Computed values

According to r²SCAN+U, rhombohedral CrFeO3 (R-3) has an E_f of -2.0 eV per atom.